Computed values

We ran optB88-vdW//rev-vdW-DF2 on the ligand-dissociation step Mo(cyclo[C(CHCH3)CHCHCHCH])* ⟶ Mo* + cyclo[C(CHCH3)CHCHCHCH]* at the Mo(110) surface (remark: the same calculation in rev-vdW-DF2 missed its lab check; the barrier may be far too high, as the path may not begin at the reactant's lowest pose) and found that its energy barrier for the surface reaction from the adsorbed initial state is 0.23 eV.
When the reaction CHC* → CH* + C* on Ru(0001) precovered with 3.9 CN per nm² (slab area 1.02 × 10⁻¹⁴ cm² per cell) is calculated with optB88-vdW//rev-vdW-DF2 (remark: the same calculation in rev-vdW-DF2 missed its lab check on clean surfaces' barriers), the energy barrier for the surface reaction from the adsorbed initial state is 1.03 eV, the reverse activation barrier from the separately adsorbed products is 1.12 eV and the transition-state energy relative to that on the clean surface, both referenced to the gas phase is 0.52 eV.